[r²SCAN] Zr3Ru2OsB3(0 0 1) surface in Amm2: surface energy = 2.93 J/m2
[r²SCAN] CuZnGaSe3(1 0 0) surface in Cm (remark: may be polar): surface energy = 0.53 J/m2
[r²SCAN] Hf4AgHg2N2(0 0 1) surface in P2/m: surface energy = 1.02 J/m2
[r²SCAN] Ti4CN3(1 0 0) surface in Pm-3m: surface energy = 1.52 J/m2
[r²SCAN] MgHgAs4(3 1 1) surface in F222 (remark: may be polar): surface energy = 0.48 J/m2
[r2SCAN+rVV10] Ni4Ge3Si in P21/m, (016) surface, no spin: surface energy = 1.84 J/m2
[r2SCAN+rVV10] ScSiTe3 in R-3, (0001) surface: surface energy = 0.14 J/m2
[r²SCAN] Ra3Sn2Te6 in R-3c, (01-15) surface: surface energy = 0.26 J/m2